Calculated properties

Ru(0001), with a quarter layer of O in hcp hollows (2×2), surface Ru atom (bonded to 9 Ru, and to C of the adsorbate; 1.2 Å below the adsorbate-free surface's top heavy atom) beside intact adsorbed CF3, coverage 0.99 per nm² by r2SCAN ΔSCF on r2SCAN+rVV10 geometries (remark: its lab check passed, but had no case like this) -> core-level Ru 3d5/2 binding energy (from the Fermi level, calibrated to one measured line) 279.58 eV, core-level Ru 3d5/2 binding-energy shift (relative to the substrate's own line) -0.41 eV, initial-state part of the Ru 3d5/2 shift (relative to the substrate's own line) -0.45 eV, final-state (screening) part of the Ru 3d5/2 shift (relative to the substrate's own line) 0.04 eV